With N12, we obtain for rhombohedral NiGeO$_{3}$ (R32, rhombohedral) (ordered, space group R32, 88% unlike pairs) (remark: not the ground state; doubtful: it includes the strain energy of another functional's geometry) a formation energy of -1.22 eV per atom.
Calculations on LiNi2 (Fd-3m) with LDA yield a formation energy of -0.01 eV per atom.
With MS1, we obtain for tetragonal Rb$_{2}$AgBr$_{7}$ (I4/mmm, tetragonal) a formation energy of -0.91 eV per atom.
With r2SCAN, we obtain for monoclinic BaSr$_{2}$Ag$_{3}$O$_{6}$ (C2/m, monoclinic) a formation energy of -1.64 eV per atom.